Computed values

| Crystal | System | Method | Remark | Initial-state contribution to the O 1s binding energy shift from the average over O atoms in the defect-free film [eV] | O 1s BE shift (initial state only, same atom, defective minus pristine) [eV] |
|---|---|---|---|---|---|
| amorphous InGaZnO4 (cooled at 270 K/ps) | O atom (bonded to 1 In and 2 Ga; 3.31 Å from the defect) at interstitial H (charge -1; as a hydroxyl; nearest metals Ga at 2.3 Å, Ga at 2.6 Å, In at 2.9 Å, Ga at 2.9 Å and Zn at 3.0 Å) | r²SCAN | not checked against measurements; a learned potential made the glass; metals trap two of the electrons, and in HSE06 such forms are almost never as stable as charge +1; includes a lasting rearrangement of the glass; without the cell's charged background, about 0.2 eV higher per unit of positive charge; with the core hole its sign may differ | -0.03 | -0.16 |